First-principles data

reaction Ir(C2H4)2(acac)* + O* → Ir(CH3C(O)CC(CH3)O)(C2H4)2* + OH* on Ir(111) precovered with 7.4 O per nm², 1.61 nm² cell, acac: acetylacetonate
functional: rev-vdW-DF2
remark: this method missed its lab check on clean surfaces' barriers
energy barrier measured from the isolated adsorbed reactants: 1.37 eV

reaction Ru(cymene)(chd)* + O* → Ru(chd)* + cyclo[C(CH(CH3)2)CHCHC(CH3)(O)CHCH]* on Ru(10-11), chd: 1,3-cyclohexadiene, cymene: p-cymene
functional: r2SCAN+rVV10//rev-vdW-DF2
remark: the same calculation in rev-vdW-DF2 missed its lab check; the path may rise further; only an estimate, as no saddle converged
energy barrier measured from the isolated adsorbed reactants: 1.72 eV

surface reaction AlH(CH3)2F(ads) + RuF4(ads) → Ru(CH3)F4(ads) + AlH(CH3)F(ads) on Al/Ru-terminated RuAl(110)
functional: optB88-vdW//rev-vdW-DF2
remark: the same calculation in rev-vdW-DF2 missed its lab check; only an estimate, as no saddle converged
energy barrier measured from the isolated adsorbed reactants: 1.02 eV

chlorine-assisted activation HI* + Cl* → HCl* + I* on Rh(111) precovered with 6.0 Cl per nm², surface cell area 1.01 nm²
functional: rev-vdW-DF2
remark: this method missed its lab check on clean surfaces' barriers; the barrier may be too low, as DFT didn't follow the whole path; DFT didn't follow the whole path
energy barrier measured from the isolated adsorbed reactants: 0.61 eV
activation energy of the reverse reaction from the separately adsorbed products: 1.21 eV

reaction HCOOH* + F* → HCOO* + HF* on Mo(321) precovered with 10.8 F per nm², surface cell area 1.11 nm²
functional: RPBE//rev-vdW-DF2
energy barrier measured from the isolated adsorbed reactants: 1.21 eV
activation energy of the reverse reaction from the separately adsorbed products: 1.10 eV

step in which adsorbed CH2CHCH2 and adsorbed O react to give adsorbed CH2CHCH and adsorbed OH on Pt(111)
functional: rev-vdW-DF2
remark: this method missed its lab check
energy barrier measured from the isolated adsorbed reactants: 1.51 eV

reaction Zr(CH3)F3* + H* → ZrF3* + CH4* on Al-terminated D023-ZrAl3(110)
functional: optB88-vdW//rev-vdW-DF2
remark: the same calculation in rev-vdW-DF2 missed its lab check; the saddle is only one stage's, and another may be higher; DFT didn't follow the whole path
energy barrier measured from the isolated adsorbed reactants: 0.91 eV

reaction Ti(CH3)2Cp2* + H* → Ti(CH3)Cp2* + CH4* on Si-terminated C49-TiSi2(021) (axes a < c < b)
functional: r2SCAN+rVV10//rev-vdW-DF2
remark: the same calculation in rev-vdW-DF2 missed its lab check; the saddle is only one stage's, and another may be higher; the barrier may be far too high, as the path may not begin at the reactant's lowest pose; DFT didn't follow the whole path
energy barrier measured from the isolated adsorbed reactants: 1.56 eV

surface step AlH(CH3)2* + NiCl2* → AlH(CH3)2Cl* + NiCl* on the aluminum-terminated (100) face of NiAl
functional: optB88-vdW//rev-vdW-DF2
remark: the same calculation in rev-vdW-DF2 missed its lab check
energy barrier measured from the isolated adsorbed reactants: 0.30 eV